Calculated properties

According to PET-OMAD-S+D3(BJ) (machine-learned potential), Cd2BaP2 (No. 164) (-0.5% equibiaxial strain in (11-20)) has an energy relative to the unstrained cell of 0.477 meV/atom and a mean in-plane stress, positive in tension of -0.651 GPa.
At the PET-MAD-S 1.6 (machine-learned potential) level, VTaO5 (No. 10) (+3% equibiaxial strain in (001)) (remark: doubtful: it relaxed to a cell whose proportions differ from the given one's by over 8%) shows an energy relative to the unstrained cell of 5.152 meV/atom and a mean in-plane stress, positive in tension of 1.693 GPa.